Calculated properties

Compound; Case; Theory; Remark; ⁶⁷Zn C_Q [MHz]; Asymmetry η_Q of the quadrupole coupling tensor
amorphous InGaZnO4 of low density (5.24 g/cm³); "Zn atom (bonded to 4 O; 3.36 Å from the defect) at an O vacancy (charge +2; the missing O was bonded to 1 Ga and 2 Zn; nearest metals Zn at 2.1 Å, Zn at 3.1 Å, Zn at 3.3 Å, Zn at 3.4 Å and In at 3.4 Å)"; r2SCAN; "such values missed their lab check; a learned potential made the glass; includes a lasting rearrangement of the glass; the sign means little, as η is near 1"; 25.2; 0.99